DFT results

MgBePb<sub>4</sub>S<sub>6</sub> [Cm] by HSE06 hybrid DFT => mean atomic volume 26.3 Å3/atom
MnRu<sub>4</sub>Si<sub>3</sub> [I4/mmm] by r2SCAN meta-GGA => ΔE<sub>f</sub> -0.61 eV per atom
cesium hexachlororhenate(IV) [Fm-3m] by MACE-MPA-0 (machine-learned potential) => ΔE<sub>f</sub> -1.48 eV per atom
stannite-type copper cadmium tin selenide by SOGGA => ΔE<sub>f</sub> -0.31 eV per atom
C4H10Se [P1] by DFT-LDA => mean atomic volume 8.2 Å3/atom
Sc<sub>4</sub>InSeS<sub>2</sub> [P2/m] by r2SCAN meta-GGA => mass density 4.532 g/cm³, mean nearest-neighbor separation 2.658 Å, lattice constant a 6.701 Å, cell length b 3.705 Å, length of lattice vector c 6.799 Å, cell angle beta (conventional cell) 108.1 °
AlBiCo2Ta2 [I-42d] by r2SCAN+rVV10 => theoretical direct band gap 1.125 eV
Fe<sub>7</sub>Ni<sub>3</sub> [C2/m] by PBEsol+DMFT => largest persistent d-electron local moment in the paramagnet 1.606 μ_B, highest instantaneous on-site magnetic moment of the d electrons 2.287 μ_B, quasiparticle mass renormalisation 3.437
ScIr<sub>2</sub>Co [P4/mmm] by vdW-DF2 => ΔE<sub>f</sub> -0.55 eV per atom
bcc elemental tantalum, biaxially strained by +1% in the (111) plane by r2SCAN meta-GGA => lattice constant a 3.314 Å, mass density 16.51 g/cm³, mean nearest-neighbor separation 2.830 Å, shortest bond length from Ta to its first coordination sphere 2.830 Å, longest Ta–neighbour distance in the first coordination sphere 2.884 Å, out-of-plane strain normal to (111) -1.113 % [expt.: unstrained Ta (Im-3m): density 16.67 g/cm³ (293 K, X-ray); unstrained Ta (bcc, Im-3m): a = 3.303 Å (bulk)]
A15 Ta<sub>3</sub>Sn by optB88-vdW => N(E) within ~0.2 eV of E<sub>F</sub> 1.205 states/eV per atom
TiV<sub>3</sub>C<sub>3</sub> [R3m], biaxially strained by -1.5% in the (0001) plane by CHGNet 0.3.0 (machine-learned potential) => strain energy 4.711 meV per atom, average of the two in-plane principal stresses (tension taken as positive) -4.809 GPa
Cr3Al2C2 [Cmmm], on the lattice of Cr3Al2B2 by DFT (PBEsol) => mean nearest-neighbor separation 2.122 Å, avg. NN distance at the C site (2 neighbors) 1.771 Å
TaNbN<sub>2</sub> [P-3m1], biaxially strained by +1.5% in the (11-20) plane by HSE06 hybrid DFT => N(E) within ~0.2 eV of E<sub>F</sub> 0.161 states/eV per atom
Ca<sub>2</sub>LaInCu<sub>2</sub>Se<sub>6</sub> [Pm] by DFT (PBEsol) => mean atomic volume 23.8 Å3/atom
tetragonal caesium lead bromide, uniaxial [001] strain of -2% by DFT (PBEsol) => CBM effective mass 0.20 m_0
Nb8AlCr3Mo4 [Pm-3m] by MACE-MPA-0 (machine-learned potential) => bulk elastic modulus 221 GPa
Mg2Cd3ZnO6 [P2/m], -1% uniaxial strain along [010] by DFT (PBEsol) => theoretical electronic band gap 0.20 eV
ScMnC<sub>2</sub> [P4/nmm] by DFT (PBEsol) => ΔE<sub>f</sub> -0.33 eV per atom
RbGaP [C2/m] by r2SCAN meta-GGA => bulk elastic modulus 30 GPa
B<sub>4</sub>NAsSb<sub>2</sub> [Amm2] by DFT (PBEsol) => mean atomic volume 13.7 Å3/atom
HgAsSb [P3m1], biaxially strained by -1% in the (0001) plane by SevenNet-0+D3(BJ) (machine-learned potential) => strain energy 0.642 meV per atom, average of the two in-plane principal stresses (tension taken as positive) -0.420 GPa
Ni<sub>6</sub>IrPt [P4/mmm] by SevenNet-l3i5 (machine-learned potential) => C44 113.0 GPa, VRH Poisson's ratio 0.351, longitudinal sound velocity v<sub>l</sub> (polycrystalline) 5.261 km/s, polycrystalline transverse sound velocity 2.523 km/s, elastic-constant Debye temperature T<sub>D</sub> 370.3 K
B8 baria by HSE06 hybrid DFT => bulk elastic modulus 73 GPa [expt.: BaO (halite, Fm-3m): bulk modulus 66.2 GPa (isothermal)]